Calculated properties

## V_O defect in the interface region of a-HfO2 on a-Al2O3, a-HfO2 side, 4.1 Å from interface 1, site with 3 Hf nearest neighbors
DFT-HSE06 results
remark: one site in one model; this method missed its lab check
vertical level above valence band of amorphous HfO2 (charge +1 to 0): 4.52 eV
relaxation energy after the vertical transition (charge +1 to 0): 1.01 eV
vertical level above valence band of amorphous HfO2 (charge 0 to +1): 2.46 eV
relaxation energy after the vertical transition (charge 0 to +1): 1.05 eV
mass-weighted displacement ΔQ between the charge states (+1/0): 5.0 amu^½ Å

## Ta on Hf's site near the interface of amorphous HfO2 on amorphous SiO2, 0.1 Å into the amorphous HfO2 from interface 2, at a site bonded to 7 O
DFT-HSE06 results
remark: one site in one model; a metastable level; the glass itself may hold the carrier; includes a wider rearrangement of the stack; not converged with the cell's size; this method missed its lab check; includes rebonding
vertical level above valence band of amorphous HfO2 (charge -1 to -2): 5.97 eV
relaxation energy after the vertical transition (charge -1 to -2): 1.09 eV
vertical level above valence band of amorphous HfO2 (charge -2 to -1): 2.35 eV
relaxation energy after the vertical transition (charge -2 to -1): 2.53 eV
mass-weighted displacement ΔQ between the charge states (-1/-2): 33.3 amu^½ Å